Simulation summary

Calculations on Ni2V2Se3S3 (Pm, No. 6) with PBEsol+DMFT yield a maximum dynamically screened moment of a d shell in the paramagnetic state of 0.553 μ_B, a max. d-shell μ_inst of 1.919 μ_B and a ratio of the quasiparticle effective mass to the band mass of 1.446.
Calculations on LuPt2Ni (P4/mmm, No. 123) with PBEsol+DMFT yield a maximum dynamically screened moment of a d shell in the paramagnetic state of 0.358 μ_B, a max. d-shell μ_inst of 1.024 μ_B and a ratio of the quasiparticle effective mass to the band mass of 1.884.
With PBEsol+DMFT, we obtain for CoIr3Ge2 (P-6m2) a maximum dynamically screened moment of a d shell in the paramagnetic state of 0.250 μ_B, a max. d-shell μ_inst of 1.440 μ_B and a ratio of the quasiparticle effective mass to the band mass of 1.218.
Calculations on MnFeZrGe2 (I-4m2, No. 119) (at 3 GPa) with PBEsol+DMFT yield a maximum dynamically screened moment of a d shell in the paramagnetic state of 2.531 μ_B and a max. d-shell μ_inst of 2.921 μ_B.
With PBEsol+DMFT, we obtain for SrCa2Cr3Ni3P6 (F222, No. 22) (at 9 GPa) a maximum dynamically screened moment of a d shell in the paramagnetic state of 0.499 μ_B, a max. d-shell μ_inst of 1.974 μ_B and a ratio of the quasiparticle effective mass to the band mass of 1.344.
With PBEsol+DMFT, we obtain for Al2Co3 (R-3m, No. 166) a maximum dynamically screened moment of a d shell in the paramagnetic state of 0.769 μ_B, a max. d-shell μ_inst of 1.542 μ_B and a ratio of the quasiparticle effective mass to the band mass of 2.397.
Calculations on BaCoGa6 (P4/mmm) with PBEsol+DMFT yield a maximum dynamically screened moment of a d shell in the paramagnetic state of 0.280 μ_B, a max. d-shell μ_inst of 1.376 μ_B and a ratio of the quasiparticle effective mass to the band mass of 1.258.
Calculations on HfVS4 (P-3m1) with PBEsol+DMFT yield a maximum dynamically screened moment of a d shell in the paramagnetic state of 0.887 μ_B, a max. d-shell μ_inst of 1.907 μ_B and a ratio of the quasiparticle effective mass to the band mass of 1.797.
With PBEsol+DMFT, we obtain for Y4CoCuS2 (Amm2, No. 38) (biaxially strained by +1.5% in the (001) plane) a maximum dynamically screened moment of a d shell in the paramagnetic state of 0.298 μ_B, a max. d-shell μ_inst of 1.472 μ_B and a ratio of the quasiparticle effective mass to the band mass of 1.159.
With PBEsol+DMFT, we obtain for Sr3V2Se7 (I4/mmm, No. 139) a maximum dynamically screened moment of a d shell in the paramagnetic state of 1.096 μ_B, a max. d-shell μ_inst of 2.035 μ_B and a ratio of the quasiparticle effective mass to the band mass of 1.972.
With PBEsol+DMFT, we obtain for FeTlO3 (R-3, No. 148) (+0.75% shear deformation between [1-100] and [11-20]) a maximum dynamically screened moment of a d shell in the paramagnetic state of 2.820 μ_B and a max. d-shell μ_inst of 3.093 μ_B.
Calculations on RhAl5 (P4/mmm, No. 123) with PBEsol+DMFT yield a maximum dynamically screened moment of a d shell in the paramagnetic state of 0.051 μ_B, a max. d-shell μ_inst of 1.097 μ_B and a ratio of the quasiparticle effective mass to the band mass of 1.017.
Calculations on Co5Cu3 (R-3m, No. 166) (biaxially strained by +1.5% in the (0001) plane) with PBEsol+DMFT yield a maximum dynamically screened moment of a d shell in the paramagnetic state of 1.113 μ_B, a max. d-shell μ_inst of 1.673 μ_B and a ratio of the quasiparticle effective mass to the band mass of 2.706.
Calculations on LiRuO3 (R-3m, No. 166) with PBEsol+DMFT yield a maximum dynamically screened moment of a d shell in the paramagnetic state of 0.299 μ_B, a max. d-shell μ_inst of 1.612 μ_B and a ratio of the quasiparticle effective mass to the band mass of 1.275.
With PBEsol+DMFT, we obtain for Fe3Pd4 (C2/m, No. 12) a maximum dynamically screened moment of a d shell in the paramagnetic state of 2.780 μ_B and a max. d-shell μ_inst of 2.931 μ_B.
With PBEsol+DMFT, we obtain for CsCuBr2I (I4/mmm, No. 139) a maximum dynamically screened moment of a d shell in the paramagnetic state of 0.005 μ_B and a max. d-shell μ_inst of 0.420 μ_B.
With PBEsol+DMFT, we obtain for Fe5Ga (P4/mmm, No. 123) (with the lattice vectors of Fe5Si) a maximum dynamically screened moment of a d shell in the paramagnetic state of 2.003 μ_B and a max. d-shell μ_inst of 2.448 μ_B.
Calculations on MnPdPt2Ni2 (P2/m, No. 10) with PBEsol+DMFT yield a maximum dynamically screened moment of a d shell in the paramagnetic state of 3.827 μ_B and a max. d-shell μ_inst of 3.938 μ_B.
Calculations on MnZn3Te2Se2 (Cmm2, No. 35) with PBEsol+DMFT (remark: not the ground state) yield a maximum dynamically screened moment of a d shell in the paramagnetic state of 4.690 μ_B and a max. d-shell μ_inst of 4.724 μ_B.
With PBEsol+DMFT, we obtain for MnGe (P213, No. 198) (biaxially strained by +1% in the (111) plane) a maximum dynamically screened moment of a d shell in the paramagnetic state of 1.364 μ_B, a max. d-shell μ_inst of 2.339 μ_B and a ratio of the quasiparticle effective mass to the band mass of 2.877.
Calculations on RuCu3Al5 (I-4m2, No. 119) (+2.4% [100] uniaxial strain, lateral dimensions fixed) with PBEsol+DMFT yield a maximum dynamically screened moment of a d shell in the paramagnetic state of 0.264 μ_B, a max. d-shell μ_inst of 1.532 μ_B and a ratio of the quasiparticle effective mass to the band mass of 1.156.
With PBEsol+DMFT, we obtain for MnFe2Ni (P4/mmm, No. 123) a maximum dynamically screened moment of a d shell in the paramagnetic state of 1.096 μ_B, a max. d-shell μ_inst of 2.175 μ_B and a ratio of the quasiparticle effective mass to the band mass of 2.317.
Calculations on Pb2RuTaO6 (P4/mmm, No. 123) (biaxially strained by +2% in the (110) plane) with PBEsol+DMFT yield a maximum dynamically screened moment of a d shell in the paramagnetic state of 0.542 μ_B, a max. d-shell μ_inst of 1.347 μ_B and a ratio of the quasiparticle effective mass to the band mass of 1.801.
Calculations on Pd2FeCo (Imm2, No. 44) (with the lattice vectors of Mn2FeCo) with PBEsol+DMFT yield a maximum dynamically screened moment of a d shell in the paramagnetic state of 2.277 μ_B and a max. d-shell μ_inst of 2.586 μ_B.